Calculated properties

33R-SiC (space group #160), -0.5% biaxial strain in the (11-20) plane
functional: DD-r2SCANH
theoretical band gap: 3.12 eV
measured: unstrained SiC (33R, R3m): band gap = 3.0 eV (4.2 K)